Q: What does RPBE + dilute-defect thermodynamics give for Al vacancy in ScAl (Pm-3m) (remark: not checked against measurements)?
A: The effective defect formation energy in the stoichiometric compound at low temperature is 0.74 eV.

Q: What does r2SCAN + dilute-defect thermodynamics give for Ta on Si's site in TaSi2 (P6222) (remark: not checked against measurements)?
A: The effective defect formation energy in the stoichiometric compound at low temperature is 3.32 eV.

Task: estimate the PBEsol + dilute-defect thermodynamics result for an Al antisite on the Ni site in Al3Ni5 (Cmmm, orthorhombic) (2a Wyckoff site of Ni, a shorter than b) (remark: not checked against measurements).
Answer: effective defect formation energy in the stoichiometric compound at low temperature 0.46 eV

Q: What does r2SCAN + dilute-defect thermodynamics give for a Rh antisite on the Si site in rhodium silicide (Pnma, orthorhombic) (remark: not checked against measurements)?
A: The effective defect formation energy in the stoichiometric compound at low temperature is 3.30 eV.

Q: What does PBEsol + dilute-defect thermodynamics give for an Au vacancy in purple plague (Fm-3m, cubic) (remark: not checked against measurements)?
A: The effective defect formation energy in the stoichiometric compound at low temperature is 1.97 eV.

Q: What does PBEsol + dilute-defect thermodynamics give for a Si vacancy in lanthanum disilicide (I41/amd, tetragonal) (remark: not checked against measurements)?
A: The effective defect formation energy in the stoichiometric compound at low temperature is 1.02 eV.

Task: estimate the RPBE + dilute-defect thermodynamics result for an Al vacancy in platinum dialuminide (Fm-3m, cubic) (remark: not checked against measurements).
Answer: effective defect formation energy in the stoichiometric compound at low temperature 1.78 eV

Q: What does RPBE + dilute-defect thermodynamics give for interstitial Rh in Rh2Si (Pnma, orthorhombic) (remark: not checked against measurements; a host atom left its site as it relaxed; may depend on the cell's size)?
A: The effective defect formation energy in the stoichiometric compound at low temperature is 4.03 eV.

Task: estimate the PBEsol + dilute-defect thermodynamics result for an Al antisite on the Ti site in TiAl2 (Cmmm, orthorhombic) (in the setting with a < b) (remark: not checked against measurements).
Answer: effective defect formation energy in the stoichiometric compound at low temperature 1.10 eV

Task: estimate the PBEsol + dilute-defect thermodynamics result for a Mo vacancy in molybdenum disilicide (I4/mmm, tetragonal) (remark: not checked against measurements).
Answer: effective defect formation energy in the stoichiometric compound at low temperature 2.43 eV

Task: estimate the r2SCAN + dilute-defect thermodynamics result for Al vacancy in Al3Sc (Pm-3m) (remark: not checked against measurements).
Answer: effective defect formation energy in the stoichiometric compound at low temperature 1.24 eV

Q: What does PBEsol + dilute-defect thermodynamics give for a Si vacancy in Ru2Si (Pnma, orthorhombic) (remark: not checked against measurements)?
A: The effective defect formation energy in the stoichiometric compound at low temperature is 2.93 eV.